Simulation summary

Task: estimate the LAK on r²SCAN geometries result for W-doped rutile GeO2 (P42/mnm) with 4.17% of the Ge sites substituted (1.5×10²¹ cm⁻³) (periodic neutral doping, host r2SCAN lattice, site symmetry 2/m 2/m 2/m, without spin-orbit coupling) (remark: not checked against measurements; another form is close in energy, and other methods may prefer it).
Answer: percentage contribution of tungsten to the conduction band minimum (CBM) 0.7 % and conduction band edge spin splitting (minority minus majority) 0.022 eV

Q: What does PBE0-D3(BJ)//ωB97X-D3(BJ) give for the gas-phase dissociative electron attachment e⁻ + SbCl3(thf) → SbCl2(thf) + Cl⁻ (thf: tetrahydrofuran) (remark: not checked against measurements)?
A: The thermodynamic threshold (T = 0 K) is -0.10 eV.

Task: estimate the DD-RSH-CAM result for the point defect Ni(i) in cubic yttrium sesquioxide in Ia-3 (remark: a lower state may be missing; less sure for a partly filled d or f shell; a charge may not be stable; the host's gap may be too wide; this method missed its lab check).
Answer: (0/+) level relative to the valence band maximum 6.02 eV and (0/+) level's depth below the conduction band minimum 1.06 eV

Q: What does B2GP-PLYP-D3(BJ)//ωB97X-D3(BJ) give for gaseous PMe2(OiPr) (name: isopropoxydimethylphosphine) (remark: not checked against measurements)?
A: The VIE is 8.39 eV and the adiabatic ionization potential is 7.45 eV.

Q: What does r2SCAN give for a Zn atom (bonded to 4 O; 3.03 Å from the defect) at interstitial H (charge -1; as a hydroxyl; nearest metals Zn at 2.4 Å, Zn at 2.5 Å, Ga at 2.6 Å, Ga at 2.8 Å and Zn at 3.0 Å) in amorphous Ga-Zn oxide (Ga:Zn = 1:1) (remark: not checked against measurements; a learned potential made the glass; metals trap two of the electrons; includes a lasting rearrangement of the glass; without the cell's charged background, about 0.2 eV higher per unit of positive charge; with the core hole its sign may differ)?
A: The Zn 1s binding energy shift in the initial-state approximation, relative to the Zn mean in the pristine film is -0.13 eV and the Zn 1s BE shift (initial state only, same atom, defective minus pristine) is -0.04 eV.

Task: estimate the TASK result for interstitial H near the interface of amorphous Al2O3 on amorphous SiO2 (4.3 Å into the amorphous SiO2 from interface 2, bonded to 1 O at charge +1, bonded to 1 Si at charge -1) (remark: one site in one model; its rebonding leaves an atom further out short of a bond; the H stays a proton, with its electrons on the stack's own atoms; its depth differs with its charge; the same calculation in HSE06 missed its lab check).
Answer: effective correlation energy U_eff at charge state 0 -0.82 eV

Q: What does rev-vdW-DF2//r²SCAN+rVV10 give for the ligand transfer F* + AlCl(CH3)2 → Cl* + AlF(CH3)2, which hands Cl to a top Mg atom (originally bonded to 5 F) on MgF2(110) (1.58 nm² cell) (remark: not checked against measurements; the ligand ends on another atom)?
A: The reaction energy from the most strongly bound state found to the separated products is 1.95 eV.

Q: What does r2SCAN give for a Ga atom (bonded to 4 O; 3.23 Å from the defect) at an O vacancy (charge +2; the missing O was bonded to 1 In and 2 Ga; nearest metals Ga at 2.0 Å, In at 2.4 Å, Ga at 3.0 Å, Ga at 3.1 Å and Ga at 3.2 Å) in amorphous In-Ga-Zn oxide (In:Ga:Zn = 1:2:1) (remark: not checked against measurements; a learned potential made the glass; without the cell's charged background, about 0.2 eV higher per unit of positive charge; with the core hole its sign may differ)?
A: The Ga 1s binding energy shift in the initial-state approximation, relative to the Ga mean in the pristine film is 0.51 eV and the Ga 1s BE shift (initial state only, same atom, defective minus pristine) is -0.11 eV.

Q: What does RPBE on rescaled r²SCAN geometries give for Cl trapped at a vacancy of B in niobium diboride in P6/mmm (Cl coordinated by 1 B) (remark: not checked against measurements; the real crystal is probably full of vacancies, unlike this ideal one; the small cell strains the interstitial, raising its energy)?
A: The interstitial Cl–vacancy binding energy without zero-point correction (positive = attractive) is 3.23 eV and the E_b(Cl–vacancy) for interstitial Cl (positive = bound, incl. r²SCAN ZPE) is 3.27 eV.

Q: What does PBEsol give for the band of the skeletal bend at C bonded to O and Ru (mixed with the skeletal bend at C bonded to three C and Ru; skeletal bend at Ru bonded to six C and O; the 3rd highest in wavenumber of 3 such; one mode per cell) at the reacting site after the step Ru(dmbd)(CO)3 → Ru(dmbd)(CO)2* + CO (dmbd = 2,3-dimethylbutadiene) on hydroxyl-terminated α-Al2O3(0001) (15.3 μ-OH/nm²) (lateral cell size 1.4 nm²) (remark: such values missed their lab check in r2SCAN+rVV10; the product may have lower forms; less sure, as it couples to atoms that were held)?
A: The harmonic frequency ω is 417 cm^-1.

Q: What does HSE06 on r²SCAN geometries give for an O atom (bonded to 2 In and 1 Zn at 2.01 to 2.08 Å) in a-In–Ga–Zn–O with cation ratio In:Ga:Zn = 3:1:1 (defect-free, melt-quenched sample 5) (remark: such values missed their lab check; a learned potential made the glass)?
A: The oxygen-17 quadrupolar coupling C_Q is 6.42 MHz.

Task: estimate the transition-state theory on r²SCAN+rVV10 result for the reaction O-SnMe(NMe2)2* + H2O → O-SnMe(NMe2)(OH)* + HNMe2 (co-reactant's ligand exchange; following O-H* + SnMe(NMe2)3 → O-SnMe(NMe2)2* + HNMe2; the grafted Sn is bonded to one O of the surface) on hydroxylated bixbyite In2O3(111) surface with a bridging OH density of 3.4 nm⁻² (1.78 nm² slab cell) (remark: this method missed its lab check on barriers; the barrier may be largely the molecule's release from another site).
Answer: log10(k/s⁻¹) from the adsorbed state at 400 °C 8.9

Q: What does r2SCAN give for an In atom (bonded to 5 O; 2.70 Å from the defect) at an O vacancy holding two H (charge +2; as one H on metal and a hydroxyl; the missing O was bonded to 2 In and 2 Zn; nearest metals In at 1.9 Å, Zn at 2.1 Å, Zn at 2.2 Å, In at 2.6 Å and Zn at 3.7 Å) in amorphous In-Ga-Zn oxide (In:Ga:Zn = 5:1:3) (remark: such values missed their lab check, which had only other elements; a learned potential made the glass)?
A: The ¹¹⁵In nuclear quadrupole coupling constant (C_Q) is 254 MHz and the EFG asymmetry parameter η is 0.73.

Q: What does r²SCAN ΔSCF on r²SCAN+rVV10 geometries give for an F atom (bonded to 2 Cu of the surface) of adsorbed atomic F on bare Cu(100) (coverage 0.99 per nm²) (remark: not checked against measurements)?
A: The BE(F 1s) + Φ(adsorbate-free surface) − BE(F 1s, F bonded to H in HF gas) is -6.92 eV, the F 1s BE shift, initial-state part (adsorbate-free surface WF added, reference: F bonded to H in gas-phase HF) is -1.35 eV and the F 1s BE shift due to final-state effects, referenced to F bound to H in HF vapor (WF of the adsorbate-free surface added to the BE) is -5.57 eV.

Q: What does r2SCAN give for an O atom (bonded to 1 Ga and 3 Zn; 3.25 Å from the defect) at interstitial H (charge -1; as a hydroxyl; nearest metals Ga at 2.5 Å, Zn at 2.7 Å, Ga at 2.8 Å, Zn at 2.9 Å and In at 2.9 Å) in amorphous In-Ga-Zn oxide (In:Ga:Zn = 1:3:6) (remark: such values missed their lab check; a learned potential made the glass; metals trap two of the electrons, and in HSE06 such forms are almost never as stable as charge +1; includes a lasting rearrangement of the glass)?
A: The oxygen-17 quadrupolar coupling C_Q is -2.88 MHz and the EFG asymmetry parameter η is 0.28.

Task: estimate the HSE06 on r²SCAN geometries result for an O atom (bonded to 1 Ga and 3 Zn; 3.89 Å from the defect) at interstitial H (charge +1; as a hydroxyl; nearest metals Zn at 2.5 Å, Zn at 2.5 Å, Zn at 2.5 Å, Zn at 2.8 Å and Zn at 2.8 Å) in non-crystalline Ga-Zn oxide of metal composition Ga:Zn = 1:2 (remark: such values missed their lab check; a learned potential made the glass).
Answer: oxygen-17 quadrupolar coupling C_Q 3.27 MHz

Q: What does RPBE give for a single Pd adatom at an A step (with a square microfacet) of Hf(0001) (remark: the slab's magnetism may be an artefact)?
A: The relative energy of the lower-edge step site (terrace = 0) is -0.336 eV.

Q: What does RPBE ΔSCF on r²SCAN+rVV10 geometries give for a C atom (in C10H9Co2O4; bonded to C, and to 3 Ir of the surface) of reacted dicobalt hexacarbonyl tert-butylacetylene (split into C10H9Co2O4 (on Ir), 2 × CO (on Ir) and H (on Ir)) on clean Ir(111) (coverage 0.63 × 10¹⁴ cm⁻²) (remark: not checked against measurements; other products may be lower)?
A: The core-level C 1s binding-energy shift (relative to C bonded to H, C and 2 Co in gaseous CCTBA, after adding the adsorbate-free surface's work function) is -0.55 eV.

Q: What does DD-RSH-CAM + a hydrogenic model with r²SCAN's band mass give for Cd on Ga's site in Ga7AlAs8 in F-43m (an ordered alloy, on the 24g site with 4 As neighbours at a mean 2.46 Å) (remark: spin-orbit coupling matters here, and is left out; this method missed its lab check)?
A: The (-/0) level relative to the valence band maximum is 0.04 eV and the (-/0) level's depth below the conduction band minimum is 1.67 eV.

Task: estimate the PBEsol ΔSCF on r²SCAN+rVV10 geometries result for an O atom (bonded to C; 5.4 Å above the adsorbate-free surface's top heavy atom) of intact adsorbed W(CO)6 on bare m-HfO2(-111) surface (coverage 0.76 × 10¹⁴ cm⁻²) (remark: its lab check passed, but had no case like this).
Answer: O 1s core-level binding energy (CLBE, from the surface's pre-adsorption vacuum level, aligned to one measured peak) 537.98 eV and E_B(O 1s) − E_B(substrate O 1s) 2.32 eV

Q: What does LDA give for anatase TiO2 with 1 Bi for Ti and 1 Ta for Ti in 16 formula units (lowest arrangement found, stress-free, space group P1, the ideal anatase cell's axes a ≤ b) (remark: not checked against measurements; includes local shifts around the defects)?
A: The average Ti polar off-centering along a is 0.003 Å, the average b-axis polar displacement of titanium atoms is 0.004 Å and the avg. Ti polar shift ∥ c is 0.029 Å.

Task: estimate the HSE06 ΔSCF on r²SCAN geometries result for an O atom (neighbours Ga at 1.82 Å (which has 4 O), Zn at 1.91 Å (4 O), Ga at 1.92 Å (5 O)) in non-crystalline Ga-Zn oxide of metal composition Ga:Zn = 5:1 (defect-free, melt-quenched sample 4) (remark: not checked against measurements; a learned potential made the glass).
Answer: O 1s core-level binding energy shift relative to the O average in the defect-free film -0.44 eV

Q: What does r2SCAN give for CdTe (F-43m) with As replacing 1.56% of the Te atoms (2.3×10²⁰ cm⁻³) (periodic dopant array, charge state q = 0, cell fixed to the undoped r2SCAN+rVV10 lattice, no SOC) (remark: the same calculation in HSE06 missed its lab check)?
A: The computed bandgap shift upon doping, measured between the host-like band edges is -0.043 eV.

Q: What does optB88-vdW//rev-vdW-DF2 give for H2* on Si-terminated PtSi(011) (b < a < c) at a preadsorbed Cl coverage of 6.3 nm⁻² (simulation cell of 1.58 nm² in the surface plane) (remark: the same calculation in rev-vdW-DF2 missed its lab check on clean surfaces; an adsorbed state may be short-lived)?
A: The adsorption energy difference from the bare surface (positive if weaker) is 0.00 eV.